Computed values

formula  symmetry  case  functional  result
C1 Co2 Mg1 Rh1  P4/mmm  biaxially strained by +1.5% in the (001) plane  GGA-PBEsol  density of states within about 0.2 eV of the Fermi energy 0.653 states/eV per atom; spin polarization near EF -60.29 %; maximum local spin moment 0.531 μB; MAE (positive for easy axis) -0.043 meV atom⁻¹; magnetocrystalline anisotropy energy density (positive for an easy axis) -0.597 MJ/m³; orbital contribution to the magnetic moment of the most magnetic element 0.004 μB
Mo1 S6 Sn1 Ta1  P3m1  pressure: 1.5 GPa  rev-vdW-DF2  calculated energy gap 0.00 eV